Simulation summary

Formula  Case  Theory  Mean bond length of Zr [Å]
tetragonal phase of ZrO2 (space group P42/nmc) with N and F substituted on 3.12% and 3.12% of the anion sites, respectively  relaxed lattice, Zr32O60N2F2 simulation cell  r2SCAN+rVV10  2.154